DFT results

Compound & System & Functional & Remark & E$_{b}$/n relative to isolated gas-phase atoms (positive = bound) [eV] \\
\hline
Pt_3 cluster on monolayer MoS$_{2}$ & most stable structure located, not reacted with the substrate & DFT-PBEsol & the same calculation in r2SCAN+rVV10 missed its lab check; the program warned about an electronic state & 3.99 \\